hydrogen-passivated silicon (110) surface outside the reaction site, reaction Si2H6(g) → SiH3* + SiH3* (dissociative adsorption) at two top atoms that surface each other across a trough (bare Si and bare Si), surface cell area 1.25 nm²
functional: transition-state theory on r2SCAN+rVV10
remark: this method missed its lab check on barriers; a barrierless path may exist
log10 of the rate of crossing the barrier in s⁻¹ (from the gas at 1 Torr, per free site, 400 °C): 0.3
log10 of the rate of crossing the barrier in s⁻¹ (from the gas at 1 Torr, per free site, 600 °C): 0.9
log10 of the rate of crossing the barrier in s⁻¹ (from the gas at 1 Torr, per free site, 800 °C): 1.3
log10 of the rate of crossing the barrier in s⁻¹ (from the gas at 1 Torr, per free site, 1000 °C): 1.6
log10 of the rate constant of crossing the barrier in s⁻¹ (from the adsorbed state, 400 °C): 7.9
log10 of the rate constant of crossing the barrier in s⁻¹ (from the adsorbed state, 600 °C): 8.7